Calculated properties

According to PBEsol, Ca2CoCu2O5 (Cmmm) has a net spin moment of 0.25 μB/atom.
According to HSE06, the (112̄0) facet of rhombohedral V₂S₃ (R3̄c) (11.2 Å film) has a net spin moment of 0.80 μB/atom.
According to r2SCAN, the (1 1 0) facet of tetragonal MnFeGa (I4mm) (7.3 Å film) has a net spin moment of 2.18 μB/atom.
At the r2SCAN+rVV10 level, the (1 1 0) facet of tetragonal Co₃CuAl₂ (P4mm) (7.9 Å film) shows a net spin moment of 0.80 μB/atom.
According to r2SCAN, the (1 0 1) facet of tetragonal MnRu₅Ga₄ (P4/mmm) (11.7 Å film) (remark: doubtful) has a net spin moment of 0.34 μB/atom.
At the HSE06 level, cubic MgFeIr₂ (Fm3̄m) shows a net spin moment of 1.06 μB/atom.
At the PBEsol+U level, cubic BaSrCrNbO₆ (F4̄3m) (remark: not the ground state) shows a net spin moment of 0.30 μB/atom.
According to HSE06, the (1 1 0) facet of orthorhombic GdRhSi (Pnma) (3.7 Å film) has a net spin moment of 2.41 μB/atom.
According to PBEsol, monoclinic Co₃GaAl₂In (C2/m) has a net spin moment of 0.12 μB/atom.
At the r2SCAN level, the (0 1 0) facet of monoclinic Fe₃Si₄ (C2/m) (5.4 Å film) (remark: doubtful) shows a net spin moment of 0.80 μB/atom.
According to mTASK, tetragonal SmCu₂Sn₂ (P4/nmm) has a net spin moment of 1.20 μB/atom.
At the HSE06 level, orthorhombic Rb₂CoO₃ (Cmce) (remark: not the ground state) shows a net spin moment of 0.83 μB/atom.
According to MS0, the (112̄0) facet of trigonal Cs₂NaMnH₆ (P3̄m1) (9.3 Å film) has a net spin moment of 0.20 μB/atom.
According to HSE06, the (1 0 0) facet of tetragonal ScMnRuSi₂ (I4̄m2) (3.9 Å film) has a net spin moment of 0.81 μB/atom.
At the HISS level, the (0 0 1) facet of tetragonal Co₈Ga (I4/mmm) (3.5 Å film) (remark: doubtful: the cells may be in different spin or electronic states, so their differences needn't come from the stated change) shows a net spin moment of 1.67 μB/atom.
According to LDA (VWN), a (0001) film of CoCu4 (about 10 Å thick ({111} on the underlying cubic axes), with Fe for the outermost Cu) has a net spin moment of 1.25 μB/atom.
At the r2SCAN level, the (1 0 0) facet of tetragonal Sr₂FeReO₆ (I4/m) (5.5 Å film) shows a net spin moment of 0.50 μB/atom.
According to HSE06, tetragonal TiAu₂Cu (P4/mmm) has a net spin moment of 0.24 μB/atom.
At the LDA level, the (0001) facet of hexagonal UPt₃ (7.4 Å film) shows a net spin moment of 0.37 μB/atom.
At the HISS level, the (0 0 1) facet of tetragonal VNbO₄ (I4₁/a) (12.6 Å film) shows a net spin moment of 0.33 μB/atom.
At the HSE06 level, the (100) surface of NiTa2O6 (P42/mnm) (9.5 Å film) shows a net spin moment of 0.22 μB/atom.
At the MS-PBEl level, the (110) surface of Co2AgAl3 (P4/mmm) (4.0 Å film) shows a net spin moment of 0.37 μB/atom.
According to r2SCAN, a (100) film of Pt4Ni5 (about 8 Å thick ({110} on the underlying cubic axes)) has a net spin moment of 0.65 μB/atom.
At the LDA level, Cs2Rh2NiS4 (Fmmm) shows a net spin moment of 0.00 μB/atom.